hybrid DFT (HSE06) gives NaLaSn2(P2S6)2 in P1, No. 1 a computed band gap of 3.03 eV.

linear response in r2SCAN predicts that Y6Al2CH in Fm-3m, No. 225 (spin-orbit: if heavy) has an electron-phonon coupling λ of 0.35.

DFT (r2SCAN) gives TiNi4H in Cmmm a density of 8.10 g/cm³, an energy above competing phases of 25 meV/atom, a cohesive energy of 4.56 eV/atom and a states at Fermi level of 0.31 per eV per atom.

DFT (r2SCAN) predicts that Al2Si in P63/mmc, No. 194 has an energy of formation of 0.24 eV per atom.